First-principles data

initially clean Cu(111) with 1.5 F atoms added per nm², recoil ejection of CuF from the surface, kick along the outward normal to the group CuF as a whole with ligands that it shared with its neighbours, which has 9 Cu-Cu and 2 F-Cu bonds to the surface and whose Cu lies 1.40 Å below the highest atom, 0.66 nm² cell at 0 K, one trajectory after a recoil of 5.423 eV by r2SCAN molecular dynamics (remark: may be off, as the trajectory didn't conserve energy well) -> attractive force drawing CuF back to the surface after 144.79 fs 0.44 eV/Å
TiN/Cu(100) interface with fcc Cu and a thin melt-quenched TiN layer, layer with 45 atoms nm⁻², mean of 2 structures, cell cross-section 102 Å² by r²SCAN (remark: not checked against measurements; a learned potential made the layer; so thin a layer can crystallize, which makes the result depend on the cell) -> fraction of reflected electrons with conserved in-plane wavevector 0.19, proportion of electrons scattered into another band on reflection 0.00